Calculated properties

## Ca2 Ga1 Rh1 (R3m)
r²SCAN+rVV10 results
Fermi-level density of states: 0.65 per eV per atom

## Ba2 O10 Ru3 (C2/m)
r²SCAN shifted to the HSE06 gap results
computed blueshift of the absorption onset from the bandgap: 0.07 eV
direct absorption edge (α = 10 μm⁻¹): 1.95 eV
absorption coefficient at 589 nm from direct transitions: 27 per μm
photovoltaic efficiency limit of a 0.5 μm film from direct optical transitions: 30.7 %

## Al1 Ir2 La1 Ta1 (I4̄m2)
r2SCAN meta-GGA results
lightness in the CIE L*a*b* color space: 73
CIELAB a* (+ red, − green): 4
color parameter b*: -3
chroma (C*_ab): 5

## K3PO4 (Pnma)
r²SCAN with spin–orbit coupling results
valence-band spin splitting: 0.00 meV
valence-band spin-splitting coefficient α: 0.00 eV Å
SOC-induced conduction-band spin splitting: 0.00 meV
spin-splitting coefficient α_CB: 0.00 eV Å

## Cr1 Cu1 Ga1 O4 (P4₁22)
r²SCAN+U results
hole effective mass along the c axis: 4.3 m0

## Br1 Ca2 Ni1 O3 (P4/nmm)
HSE06 hybrid DFT results
computed bandgap E_g for a single spin orientation: 2.10 eV

## K2 N4 P1 Ta1 (I4̄)
r²SCAN shifted to the HSE06 gap results
direct absorption edge (α = 1 μm⁻¹): 4.25 eV
computed blueshift of the absorption onset from the bandgap: 0.16 eV
direct absorption edge (α = 10 μm⁻¹): 4.50 eV
absorption coefficient at 589 nm from direct transitions: 0.00 per μm
photovoltaic efficiency limit of a 0.5 μm film from direct optical transitions: 0.0 %

## SrRh2Al10 (Cmcm)
r2SCAN meta-GGA results
nearest-neighbour Rh–Al distance: 2.59 Å
Al–Al nearest-neighbor distance: 2.66 Å
nearest-neighbour Sr–Al distance: 3.21 Å

## C₁₄H₃₀N₂O₁₄ (P1̄)
r²SCAN+rVV10 results
elastic tensor component C45: 0.5 GPa
elastic tensor component C46: 0.7 GPa
elastic tensor component C56: 2.4 GPa

## Cr1 Cs1 O8 S2 (P3̄)
HSE06 hybrid DFT results
computed band gap E_g: 5.0 eV

## MgHf4Ir5 (P4/mmm)
r2SCAN meta-GGA results
reflectance dip wavelength: 510 nm
R at the reflectance dip: 38 %

## Ag3 F7 Sn1 (Cm)
HSE06 hybrid DFT results
computed min. direct gap: 2.94 eV
computed band gap including spin-orbit coupling: 2.77 eV
computed min. direct gap (incl. SOC): 2.86 eV

## Ag1 Cs1 Te1 (P6̄m2)
HSE06 hybrid DFT results
computed min. direct gap: 1.50 eV
computed band gap including spin-orbit coupling: 1.19 eV
computed min. direct gap (incl. SOC): 1.31 eV

## Fr3OsO4 (I4/mmm)
r2SCAN meta-GGA results
ΔE_hull: 0.0 meV per atom
mass density: 7.76 g/cc
spin-orbit-corrected formation energy per atom: -1.432 eV per atom

## Br8 Hg1 K3 Tl3 (R3̄m)
r²SCAN+rVV10 results
formation energy: -1.2 eV per atom

## Cu1 Ni1 (Pnma)
r2SCAN meta-GGA results
Drude plasma frequency: 5.33 eV
RMS Fermi velocity: 4.09 ×10⁵ m/s
bulk resistivity × electron mean free path: 10.4 ×10⁻¹⁶ Ω m²
minimum plasma frequency: 5.27 eV
maximum Drude plasma frequency: 5.41 eV
resistivity scaling figure of merit ρλ for the best axis: 9.51 ×10⁻¹⁶ Ω m²